First-principles data

compound, symmetry, case, theory, remark, A_iso(¹⁷⁷Hf) [MHz], ¹⁷⁷Hf anisotropic hyperfine parameter b (A∥ = a + 2b) [MHz]
monoclinic HfO2, P21/c, "Ta on Hf's site next to interstitial N, charge -3, spin 1/2, about C1 symmetry, nucleus: Hf with 7 O at 2.04 to 2.24 Å, 3.48 Å from the atom with the most spin", DD-PBE0 on HSE06 geometries, hardly checked against measurements for such a metal; the isotropic part lacks core polarization, 10.2, -0.29